First-principles data

compound & theory & remark & minimum energy thermochemically required for the reaction at 0 K [eV] \\
\hline
gas-phase dissociative ionization e⁻ + AsMe2(NiPr2) → AsMe2 + NiPr2⁺ (rearranged) + 2 e⁻ & B2GP-PLYP-D3(BJ)//ωB97X-D3(BJ) & not checked against measurements & 6.96 \\
gas-phase dissociative electron attachment e⁻ + WCl5(OtBu) → WCl4(OtBu) + Cl⁻ & B2GP-PLYP-D3(BJ)//ωB97X-D3(BJ) & not checked against measurements & -1.00 \\